DFT results

Calculations on Zn on Si's site in chalcopyrite ZnSiP2 (I-42d) with r²SCAN with HSE06 band edges yield a number of unpaired electrons per defect of charge 0 of 0.00, a number of unpaired electrons per defect of charge -1 of 1 and a number of unpaired electrons per defect of charge -2 of 0.00.

With r²SCAN with HSE06 band edges, we obtain for an interstitial copper atom in RhF3 (R-3c) (remark: further charges may be stable) a number of unpaired electrons per defect of charge +1 of 0.00 and a number of unpaired electrons per defect of charge 0 of 1.